Formula; System; Theory; Remark; Stable charge with the Fermi level at the VBM of Si [e]; Stable charge with the Fermi level at the CBM of Si [e]
interstitial H near the interface of HfO2/SiO2 on Si(001); 0.2 Å into the Si from interface 1, the upper (001) face of Si against SiO2, bonded to 2 Si at charge +1, bonded to 1 Si at charge -1; r2SCAN; "one site in one model; shallow levels aren't counted"; 1; -1
regular Si-Si bond with added H near the interface of SiO2 on Si(001); 0.2 Å into the amorphous SiO2 from interface 2; HISS; "one site in one model; shallow levels aren't counted; the passivant doesn't stay bonded at the defect; the defect moves or rebonds away from this site"; 1; -1